Computed values

When a Co substitutional on Ni (Co<sub>Ni</sub>) (6-fold site) in Ti<sub>4</sub>Ni<sub>7</sub>Ge<sub>6</sub> (Im-3m, cubic) (1 in every 14 substituted) is calculated with HSE06 hybrid DFT, the DOS near E<sub>F</sub> (about ±0.4 eV) is 0.613 states/eV per atom.
We ran HSE06 hybrid DFT on Si substituting for Sn in Ti2Sn (P63/mmc) (1 in 12) and found that its DOS near E<sub>F</sub> (about ±0.4 eV) is 0.433 states/eV per atom.